Within PBEsol ΔSCF on r²SCAN+rVV10 geometries, a surface Y atom (bonded to 6 O, and to Cl of the adsorbate; 1.2 Å below the adsorbate-free surface's top heavy atom) beside the adsorbed product of the step O-H* + HfCl4 → O-HfCl3* + HCl on hydroxylated bixbyite Y2O3(111), with 3.1 bridging OH per nm² (coverage 0.52 per nm²) (remark: its lab check passed, but had no case like this; the product may have lower forms; less sure for a transition metal in a compound) is found to have an Y 3d5/2 binding energy shift relative to the substrate peak of 0.68 eV.